First-principles data

[DFT-HSE06] CuAu-ordered Ga₀.₅Al₀.₅As, Ir_Al, chemically ordered alloy: distance between Ir and its nearest neighbor As in the -1 charge state = 2.41 Å, Ir displacement from the ideal lattice site, charge state -1 = 0.01 Å
[r²SCAN+rVV10] zinc-blende InAs (space group F-43m), Ir on In's site: distance between Ir and its nearest neighbor As in the +2 charge state = 2.39 Å, Ir displacement from the ideal lattice site, charge state +2 = 0.06 Å, distance between Ir and its nearest neighbor As in the +1 charge state = 2.39 Å, Ir displacement from the ideal lattice site, charge state +1 = 0.02 Å